Formula & Space group & Case & Method & Density of states within about 0.2 eV of the Fermi energy [states/eV per atom] \\
\hline
Ti3Ge & Cmcm & (001) surface, 9.1 Å film & WC & 1.448 \\